formula, space group, system, functional, remark, substitution energy [eV]
monoclinic ordered MgS0.5Se0.5, "C2/m, No. 12", "P atom occupying a S lattice site (P_S), in-plane biaxial strain of -2.4%, (11-20) orientation (pseudocubic {110}), 1-in-9 substitution", vdW-DF-cx, doubtful: it includes the strain energy of another functional's geometry, 3.19
SnSeO4, Pnma, "Bi substituting for Sn, 1 in 4", PBEsol, doubtful, 0.75
InGaPAs, P3m1, "Pb substituting for In (next to 3 As and 1 P), 1 in 8", r2SCAN, doubtful: it includes the strain energy of another functional's geometry, 1.57
cubic ScTaMo4, "F-43m, No. 216", "Zr atom occupying a Sc lattice site (Zr_Sc), 1/4 substitution", rVV10, doubtful: it includes the strain energy of another functional's geometry, -0.29
trigonal InAl5N6, "P31m, No. 157", "Zn atom occupying an Al lattice site (Zn_Al) (site 1 of 2), 1/15 substitution", PBE, -, 4.37
triclinic ordered W0.5Mo0.5Se2, "P-1, No. 2", "Bi atom occupying a Mo lattice site (Bi_Mo), 1/4 substitution", PBE, doubtful: it includes the strain energy of another functional's geometry, 5.05
A15 V3Al, -, "Pb atom occupying an Al lattice site (Pb_Al), 1/8 substitution", PBEsol, -, 1.18
rutile ZnF2, P42/mnm, "Al substituting for Zn, 1 in 8", PBE, -, -2.38